Within LDA, an atomically thin sheet of WMoTe₄ is found to have an ionization potential of 5.00 eV.
Within HSE03, an atomically thin sheet of LaLuGeI₂ (remark: doubtful) is found to have an ionization potential of 4.69 eV.
A sheet of Hf2PtSnS8 was studied in LDA, where its ionization potential equals 6.44 eV.
A sheet of GeTe was studied in SCAN, where its ionization potential equals 4.08 eV.
Within HSE06@PBE, an atomically thin sheet of SnZnO₂ (remark: doubtful) is found to have an ionization potential of 7.08 eV.
Within HSE06@PBE, an atomically thin sheet of As₂S₃ (-1% in-plane uniaxial strain perpendicular to the shortest lattice vector) is found to have an ionization potential of 6.18 eV.
An atomically thin sheet of ScGe₂SbS₅ was studied in PBEsol (remark: doubtful), where its ionization potential equals 6.33 eV.
Within HSE06, an atomically thin sheet of GeNBr (in the TiNBr lattice) is found to have an ionization potential of 7.44 eV.
An atomically thin sheet of Sb₂Te₃ was studied in PW91, where its ionization potential equals 5.09 eV.
A sheet of CdSnCl4 was studied in PBEsol, where its ionization potential equals 6.85 eV.
An atomically thin sheet of PbPSe₃ was studied in PBEsol, where its ionization potential equals 5.58 eV.
Within PBE, an atomically thin sheet of Ga₃Te₂Se (strained +3% along both in-plane axes) (remark: doubtful) is found to have an ionization potential of 5.31 eV.
Within PBEsol, a sheet of MgI2 is found to have an ionization potential of 6.39 eV.
Within r2SCAN, an atomically thin sheet of GeSnS₂Se₂ (-2.4% uniaxial strain along the shortest lattice vector) is found to have an ionization potential of 6.01 eV.
An atomically thin sheet of Bi₂PCl₂I was studied in r2SCAN, where its ionization potential equals 5.22 eV.
Within HSE06@PBE, an atomically thin sheet of GeSe (+0.8% in-plane uniaxial strain perpendicular to the shortest lattice vector) (remark: doubtful) is found to have an ionization potential of 6.50 eV.